{"formula": "α-VO(TeO3)", "xc": "r²SCAN+U", "fully spin-polarised energy range at the top of the valence band [eV]": 1.24, "opposite-spin CBM relative to the overall CBM [eV]": 0.65}
{"formula": "monoclinic MnV2O6", "xc": "r²SCAN+U", "fully spin-polarised energy range at the top of the valence band [eV]": 1.71, "opposite-spin CBM relative to the overall CBM [eV]": 0.19}
{"formula": "K2U(BO3)2", "sg": "R-3m", "xc": "r²SCAN+U", "fully spin-polarised energy range at the top of the valence band [eV]": 1.98, "opposite-spin CBM relative to the overall CBM [eV]": 0.87}
{"formula": "C12H24N2O6S2V", "sg": "P1", "xc": "r²SCAN+rVV10", "fully spin-polarised energy range at the top of the valence band [eV]": 0.59, "opposite-spin CBM relative to the overall CBM [eV]": 0.44}
{"formula": "Cs2PdAuO4", "sg": "Amm2", "xc": "r²SCAN", "fully spin-polarised energy range at the top of the valence band [eV]": 0.22, "opposite-spin CBM relative to the overall CBM [eV]": 1.80}
{"formula": "Na2Co(NO3)4", "sg": "P21/c", "xc": "r²SCAN+U", "fully spin-polarised energy range at the top of the valence band [eV]": 0.17, "opposite-spin CBM relative to the overall CBM [eV]": 0.00}
{"formula": "TlCrS2", "sg": "R3m", "xc": "r²SCAN", "fully spin-polarised energy range at the top of the valence band [eV]": 0.08, "opposite-spin CBM relative to the overall CBM [eV]": 0.25}
{"formula": "Cs2CrCl6", "sg": "P63mc", "xc": "r²SCAN+U+rVV10", "fully spin-polarised energy range at the top of the valence band [eV]": 0.00, "opposite-spin CBM relative to the overall CBM [eV]": 1.94}
{"formula": "turquoise (CuAl6(PO4)4(OH)8·4H2O)", "xc": "r²SCAN+U", "fully spin-polarised energy range at the top of the valence band [eV]": 0.00, "opposite-spin CBM relative to the overall CBM [eV]": 3.70}
{"formula": "K5Ti2S6", "sg": "C2/c", "xc": "r²SCAN+rVV10", "fully spin-polarised energy range at the top of the valence band [eV]": 1.40, "opposite-spin CBM relative to the overall CBM [eV]": 0.20}
{"formula": "Ag(BF4)2", "sg": "C2/m", "xc": "r²SCAN+rVV10", "fully spin-polarised energy range at the top of the valence band [eV]": 0.21, "opposite-spin CBM relative to the overall CBM [eV]": 5.60}
{"formula": "Ca6Co5O15", "sg": "C2", "xc": "r²SCAN+U", "fully spin-polarised energy range at the top of the valence band [eV]": 0.02, "opposite-spin CBM relative to the overall CBM [eV]": 0.24}